First-principles data

Within r2SCAN and r2SCAN+rVV10, Ba₄P₂S in Fd3̄m is found to have a highest infrared-active longitudinal optical mode frequency of 254 1/cm.